| compound | space group | case | theory | remark | result |
|---|---|---|---|---|---|
| Ag4 I4 S1 Te11 | P1 | dopants on nearby sites | SOGGA | doubtful: it includes the strain energy of another functional's geometry | pair interaction energy (negative = attractive) -0.105 eV |
| Cd4 Hg1 S4 Se1 | Cm | - | PBEsol | - | harmonic mean of the directional hole effective masses 0.181 m_0; isotropic shear modulus μ (Hill approximation) 16.83 GPa; Hill-averaged Young's modulus 46.12 GPa; νH 0.370; polycrystalline longitudinal sound velocity 3.820 km/s |
| YScIr | Pnma | (001) surface, 12.8 Å film | MS-B86bl | - | calculated Eg 0.00 eV |
| Ba3NiO4 | R-3c | - | MN15 | - | calculated largest Eg near the Fermi energy 5.237 eV; calculated energy gap between occupied and unoccupied states 5.237 eV; largest local magnetic moment (spin contribution) 1.472 Bohr magnetons |
| tetragonal zinc orthotitanate | - | Ta(Ti) defect, 1-in-4 replacement | HSE06 | doubtful: it includes the strain energy of another functional's geometry | energy of substitution 1.62 eV |
| Cd1 Mg1 Se3 Zn1 | P3m1 | P(Se) defect (next to 1 Cd and 3 Mg), 1-in-12 replacement | HSE06 | - | calculated largest Eg near the Fermi energy 1.761 eV; calculated energy gap between occupied and unoccupied states 0.000 eV; largest local magnetic moment (spin contribution) 0.253 Bohr magnetons |
| Al2 Se6 Zn3 | R3 | - | HSE06 | - | calculated largest Eg near the Fermi energy 2.841 eV; calculated energy gap between occupied and unoccupied states 2.841 eV |
| Rh2Si | Pnma | - | mTASK | - | electronic density of states near the Fermi level (within about 0.4 eV) 0.588 states/eV per atom |
| Ba1 Pb1 Zn1 | P6₃/mmc | Cu(Zn) defect, 1-in-8 replacement | PET-OMat-S (machine-learned potential) | - | energy of substitution 0.46 eV |
| Mo3 S5 Se3 Ti1 | Cm | Sb(Mo) defect (site 3 of 3), 1-in-6 replacement | r2SCAN+D3(BJ) | - | energy of substitution 3.92 eV |
| VAlO3 | P21/m | (110) surface, 10.4 Å film | r2SCAN | not the ground state | magnetization M 0.40 μB per atom |
| Al1 Ga3 Pd3 Sr2 Zn1 | Cm | - | r2SCAN | - | average distance between Ga and its 4 nearest neighbours 2.565 Å; average distance between Al and its 4 nearest neighbours 2.545 Å |
| Al3 Cr1 La2 | P6₃/mmc | - | r2SCAN+rVV10 | doubtful: it includes the strain energy of another functional's geometry | formation energy -0.39 eV per atom |
| Al2 Au2 Zr1 | - | thin (100)-oriented layer, thickness ≈ 8 Å, Ga substituted for the outermost Al | HSE06 | doubtful: the cells may differ in a second way, such as a distortion that only some of them made, so their differences needn't come from the stated change | electron work function 4.28 eV |
| Cd2 Pb5 Se2 Te5 | Cm | P(Te) defect (site 2 of 5), 1-in-15 replacement | N12 | doubtful: it includes the strain energy of another functional's geometry | energy of substitution 1.28 eV |
| Ir1 P1 Te1 | P2₁/c | - | SevenNet-l3i5 (machine-learned potential) | - | formation energy -0.52 eV per atom |
| Al1 Co1 Mn2 | F4̄3m | - | r2SCAN | - | formation energy -0.24 eV per atom |
| Au1 Mn1 Pd14 | P4/mmm | v(Pd)× defect (site 2 of 5), 32-atom host supercell | HISS | - | electronic density of states near the Fermi level (within about 0.4 eV) 0.444 states/eV per atom; DOS spin polarization near EF -57.09 %; cell spin magnetic moment 18.43 Bohr magnetons; largest local magnetic moment (spin contribution) 4.549 Bohr magnetons |
| CdMn2Br6 | - | neutral Br vacancy in a sheet, 36-atom cell, from the pure elements | HSE06 | doubtful: it includes the strain energy of another functional's geometry | energy of formation 3.99 eV |
| (0001)-oriented Co3 Ni3 Pt1 surface | P6₃/m | thickness t = 8.2 Å | HSE06 | doubtful: it includes the strain energy of another functional's geometry | surface energy σ 1.33 J/m² |
| Cd2ZnSSe2 | Cmc21 | Ga substituting for Zn, 1 in 6 | r2SCAN | - | a-axis lattice constant 12.63 Å; b-axis length 7.236 Å; c-axis length 6.755 Å; average distance from the impurity site to the 4 nearest atoms 2.403 Å; relative variation of the volume per atom 1.233 % |
| Ru2CoAl2 | I4/mmm | (101) surface, 9.0 Å film | HISS | - | magnetization M 0.63 μB per atom |
| InAl3P2As2 | R3m | (11-20) surface, 10.0 Å film | PBEsol | - | E_vac − E_CBM 4.57 eV |
| (110)-oriented Ag1 Zn2 Zr1 surface | Fm3̄m | thickness t = 4.5 Å | PBEsol | - | electronic density of states near the Fermi level (within about 0.2 eV) 0.627 states/eV per atom |
| monoclinic ZrO2 | P21/c | Bi substituting for Zr, 1 in 16 | MACE-MPA-0 (machine-learned potential) | - | energy of substitution 7.21 eV |
| Hf1 Mg1 Pt2 Sb2 | I4̄2d | - | PET-MAD-S 1.6 (machine-learned potential) | without LO-TO splitting | ω_max(Γ) 230 cm^-1 |
| Ir1 Rh5 S8 | I4̄m2 | Cᵢ× defect, 28-atom supercell, referenced to the pure elements | AM05 | doubtful: it includes the strain energy of another functional's geometry | energy of formation 2.45 eV |
| Ba1 Ca1 Mg1 Zn1 | F4̄3m | - | r2SCAN | - | a-axis lattice constant 8.059 Å |
| Ni1 Si1 Y1 | I4₁md | v(Ni)× defect, 30-atom supercell, referenced to the pure elements | PBEsol | - | energy of formation 1.76 eV |
| (101̄0)-oriented Hf1 Mo2 N3 surface | P6₃22 | thickness t = 4.3 Å | WC | doubtful: it includes the strain energy of another functional's geometry | surface energy σ 2.82 J/m² |
| As4 Cd1 Ge1 In2 | I4̄2m | - | HSE06 | - | calculated lowest direct bandgap 0.403 eV |
| TiW8 | I4/mmm | (110) surface, 13.4 Å film | v2-sregTM | - | electron work function 4.93 eV |